baddeleyite-type HfO2, Lu on the Hf site adjacent to Ta on the Hf site (Lu_{Hf}–Ta_{Hf}), ground-state structure at each charge state q / HSEsol (remark: the supercell may bias an open shell's anisotropy; not checked against measurements) / P_min (q = -1, EF at VBM), lowest principal value of the elastic dipole tensor Pij (P > 0 for expansion): 2.4 eV / median eigenvalue of Pij for q = -1 and EF = Ev (positive = lattice expansion): 3.5 eV / largest elastic dipole eigenvalue at charge -1, Fermi energy at the valence-band maximum (positive if the lattice expands): 8.4 eV
3C-SiC (space group F-43m), interstitial S, in the lowest form on its migration path / HSE06 (remark: not checked against measurements) / P_min (q = +2, EF at VBM), lowest principal value of the elastic dipole tensor Pij (P > 0 for expansion): 19.7 eV / median eigenvalue of Pij for q = +2 and EF = Ev (positive = lattice expansion): 23.4 eV / largest elastic dipole eigenvalue at charge +2, Fermi energy at the valence-band maximum (positive if the lattice expands): 44.8 eV